initially bare Si(100), with buckled dimers (p(2×2)), after adsorbing 13.5 H per nm², removal of one surface atom as SiH2(g), 1.18 nm² cell by HSE06//r2SCAN+rVV10 (remark: not checked against measurements; a rebuilt layer, which a real surface needn't reach; an upper bound) => energy of removal at the most favourable site found, using surface ligands where any are needed 2.61 eV
Si0.5Ge0.5(100)-(2×1), with one H on each dimer atom, after replacing 0.8 H per nm² by Br, removal of one surface atom as SiBr(g), 1.23 nm² cell by rev-vdW-DF2//r2SCAN+rVV10 (remark: not checked against measurements; an upper bound; one random arrangement of the alloy) => energy of removal at the most favourable site found, using surface ligands where any are needed 5.66 eV
initially bare Mo(100), after adsorbing 15.2 F per nm², removal of one surface atom as Mo(g), 0.79 nm² cell by RPBE//r2SCAN+rVV10 (remark: not checked against measurements; an upper bound; r2SCAN+rVV10's magnetism here may be an artefact) => energy of removal at the most favourable site found, using surface ligands where any are needed 6.80 eV
Cu(110) + 11.2 Cl/nm² (adsorbed on the bare surface), removal of one surface atom as Cu(g), 0.72 nm² cell by rev-vdW-DF2//r2SCAN+rVV10 (remark: not checked against measurements; a rebuilt layer, which a real surface needn't reach; an upper bound) => energy of removal at the most favourable site found, using surface ligands where any are needed 3.84 eV
initially bare Al(111), after adsorbing 14.5 Cl per nm², removal of one surface atom as AlCl(g), 0.83 nm² cell by r2SCAN+rVV10 (remark: not checked against measurements; a rebuilt layer, which a real surface needn't reach; an upper bound) => energy of removal at the most favourable site found, using surface ligands where any are needed 2.60 eV
Br-substituted α-Al2O3(0001) (initially bare, 2.9 O replaced per nm², 2 Br per replaced O), removal of one surface atom as AlBr3(g), 1.37 nm² cell by r2SCAN+rVV10 (remark: not checked against measurements; a rebuilt layer, which a real surface needn't reach; an upper bound) => energy of removal at the most favourable site found, using surface ligands where any are needed 5.64 eV
formerly bare AlN(10-10) after exchanging 1.1 N per nm² for Cl at 3 Cl per N, removal of one surface atom as AlCl3(g), 0.93 nm² cell by HSE06//r2SCAN+rVV10 (remark: not checked against measurements; an upper bound) => energy of removal at the most favourable site found, using surface ligands where any are needed 6.72 eV
initially clean a-InGaZnO4 after O → 2 Cl exchange at 7.7 O sites per nm², removal of one surface atom as InCl3(g), 1.16 nm² cell by RPBE//r2SCAN+rVV10 (remark: not checked against measurements; a rebuilt layer, which a real surface needn't reach; an upper bound; one patch of a glass that a learned potential made) => energy of removal at the most favourable site found, using surface ligands where any are needed 0.28 eV
initially clean diamond(100)-(2×1) with symmetric dimers after adsorption of 15.8 F atoms per nm², removal of one surface atom as CF2(g), 1.01 nm² cell by rev-vdW-DF2//r2SCAN+rVV10 (remark: not checked against measurements; an upper bound; r2SCAN+rVV10's magnetism here may be an artefact) => energy of removal at the most favourable site found, using surface ligands where any are needed 7.35 eV
restructured clean m-HfO2(001) after substituting 2 F for each of 2.8 O atoms per nm², removal of one surface atom as HfF4(g), 1.05 nm² cell by rev-vdW-DF2//r2SCAN+rVV10 (remark: not checked against measurements; an upper bound) => energy of removal at the most favourable site found, using surface ligands where any are needed 5.93 eV